Computed values

r²SCAN+SOC gives the point defect Ca_Ba in barium copper phosphide (Ba2Cu6P3) [P-62m] (substituted fraction x = 1/6) a substitution energy of 0.59 eV.
r2SCAN gives the point defect Sb_Zr in zirconium silicide (Zr2Si) [I4/mcm] (substituted fraction x = 1/16) (remark: doubtful: it includes the strain energy of another functional's geometry) a substitution energy of 1.44 eV.
r²SCAN+SOC predicts that the point defect H_i (q = 0) in BiBa7Sb2O2 [I4/mmm] (24-atom host supercell) has a density of states within about 0.4 eV of the Fermi level of 0.316 states/eV per atom.
PBEsol gives the (110) surface of Co2PtNiAl2 [P4mm] (5.9 Å film) a net magnetic moment of 0.29 μB/atom.
HISS gives the (010) surface of LiSnBr3 [P21/m] (6.5 Å film) a calculated smallest direct gap of 3.226 eV.
PBEsol predicts that a (110)-oriented film of GdCu2In intermetallic (approximately 9 Å thick, with Hf on the outermost Gd sites) has a density of states within about 0.2 eV of the Fermi level of 0.639 states/eV per atom, a spin polarisation near the Fermi level of -1.84 % and a largest spin moment on one atom of 6.996 μB.
PET-MAD-S 1.6 (machine-learned potential) gives the point defect Cd_Ga (site 4 of 4) in ordered GaP0.875As0.125 [Fmm2] (substituted fraction x = 1/24) a substitution energy of 1.06 eV.
HSE06 gives a (100) slab of AcBr2I [Cmcm] (9.6 Å thick layer) a surface energy of 0.26 J/m2.